First-principles data

Crystal, Case, Theory, Remark, Result
α-cristobalite SiO2(101) slab terminated by 4.9 single Si–OH groups per nm² of surface, "etch step (*NH)Si(CH3)3 + HF(g) → *NH2 + SiF(CH3)3(g) (HF breaking the last Si-N back bond), 1.63 nm² slab model", r2SCAN+rVV10, the saddle covers only a later part of the step, ZPE(TS) − ZPE(adsorbed reactant) 0.06 eV; ZPE correction to the transition-state energy relative to the separated reactants 0.15 eV
Ge(100)-(2×1) passivated with one H per dimer atom (two per dimer), "etch step (*Ge)2(*GeH)GeF + F(g) → (*Ge)2GeF2 + *GeH• (F• breaking the Ge-Ge dimer bond), A = 1.28 nm² per surface cell", r2SCAN+rVV10, its electronic state is in doubt, "vibrational zero-point correction to ΔE‡, relative to the first structure on the path -0.01 eV; zero-point energy correction to the transition-state energy, relative to the separated reactants 0.03 eV"